Calculated properties

At the r²SCAN+rVV10 level, the reaction CH3* + H* → CH4(g) (recombinative desorption) at two bonded surface atoms (In-CH3 and As-H) on otherwise adsorbate-free InAs(110) surface (1.57 nm² supercell) shows a Bader charge of reacting As (TS) of -0.62 e, a Bader charge of reacting In (TS) of 0.91 e, a Bader charge of reacting H (TS) of 0.02 e and a Bader charge of reacting C (TS) of -0.38 e.